Calculated properties

HSE06 predicts that PbDy2Te4 [P2/m] (remark: 4f moments left out) has a net magnetic moment μ of 0.00 μB per atom.
r²SCAN gives thorium monoxide [Fm-3m] a net magnetic moment μ of 0.00 μB per atom.
r²SCAN predicts that alpha-hafnium has a net magnetic moment μ of 0.00 μB per atom.
HSE06 predicts that Cu3 Se1 Te3 V1 [R3m] has a net magnetic moment μ of 0.00 μB per atom.
PBEsol predicts that Bi2 Fe1 Zr6 [P-62m] has a net magnetic moment μ of 0.00 μB per atom.
r²SCAN gives Li8 Mg1 [R-3] a net magnetic moment μ of 0.00 μB per atom.
r²SCAN+rVV10 gives Bi4 Ca1 Mg5 [P-3m1] a net magnetic moment μ of 0.00 μB per atom.
r²SCAN gives Ba1 F4 O1 Ti1 [Pbcm] a net magnetic moment μ of 0.00 μB per atom.
r²SCAN gives Co1 O5 Ru1 Sr1 [P21/c] a net magnetic moment μ of 0.00 μB per atom.
HSE06+D3 predicts that w-aluminum nitride has a net magnetic moment μ of 0.00 μB per atom.
r²SCAN+rVV10 gives TaTe5 [Cmcm] a net magnetic moment μ of 0.00 μB per atom.
r²SCAN gives Ag3 O4 Sb1 [C2221] a net magnetic moment μ of 0.00 μB per atom.
HSE06 predicts that Cu1 Hf1 Rb1 Se3 [Cmcm] has a net magnetic moment μ of 0.00 μB per atom.
r²SCAN gives Fe1 Zn2 [I4/mmm] a net magnetic moment μ of 0.87 μB per atom.
r²SCAN predicts that Se3 Te1 Zn4 [I-42m] has a net magnetic moment μ of 0.00 μB per atom.
r²SCAN gives hexagonal close-packed magnesium a net magnetic moment μ of 0.00 μB per atom.
r²SCAN+rVV10 predicts that Zr2GeTe [R3m] has a net magnetic moment μ of 0.00 μB per atom.
r²SCAN+rVV10 gives As4 Ga4 S1 Zn1 [R3m] a net magnetic moment μ of 0.00 μB per atom.
r²SCAN gives Cs2PaF6 [Cmcm] a net magnetic moment μ of 0.00 μB per atom.
r²SCANh predicts that Li2Ti4O9 [P-3c1] has a net magnetic moment μ of 0.00 μB per atom.
HSE06+D3 gives Pt1 Sb1 Si1 [Pbca] a net magnetic moment μ of 0.00 μB per atom.
r²SCAN+U gives Ca1 Cr1 Nb1 O6 Sr1 [Pc] a net magnetic moment μ of 0.00 μB per atom.
r²SCAN gives MgSiSbP [I212121] a net magnetic moment μ of 0.00 μB per atom.
r²SCAN+rVV10 gives lead bromochloride [Pnma] a net magnetic moment μ of 0.00 μB per atom.
r²SCAN+D4 predicts that As3 Y4 [R-3m] has a net magnetic moment μ of 0.00 μB per atom.
PBEsol gives Li2 Ni2 Si1 [R-3m] a net magnetic moment μ of 0.00 μB per atom.
r²SCAN-L predicts that B20 CoSi [P213] has a net magnetic moment μ of 0.00 μB per atom.
r²SCAN+rVV10 predicts that P4 Rh7 Sc3 [C2/m] has a net magnetic moment μ of 0.00 μB per atom.
r²SCAN+rVV10 gives As1 F6 In1 [R-3] a net magnetic moment μ of 0.00 μB per atom.
r²SCAN gives perovskite terbium manganite (remark: 4f moments left out) a net magnetic moment μ of 0.00 μB per atom.
r²SCAN+D4 gives bromine nitrate [P212121] a net magnetic moment μ of 0.00 μB per atom.
r²SCAN gives Mg1 N4 W3 [Pm-3m] a net magnetic moment μ of 0.00 μB per atom.